Computed values

Compound, Symmetry, Functional, Remark, Result
SrCa2MgSi2O8, "P-3, No. 147", r2SCAN, -, density 3.73 g/cm³; energy above competing phases 4 meV/atom; cohesive energy 6.10 eV/atom
Dy2NiMnO6, P21/c, r²SCAN+U, 4f moments left out, largest atomic moment 2.70 μB; magnetisation 0.54 T; lead of parallel spins over the best other order 13 meV per magnetic atom